Formula  Space group  Functional  Remark  ω<sub>max</sub>(Γ) [cm-1]
Fr<sub>2</sub>BaCl<sub>4</sub>  I4/mmm  PET-MAD-S 1.6 (machine-learned potential)  without LO-TO splitting  235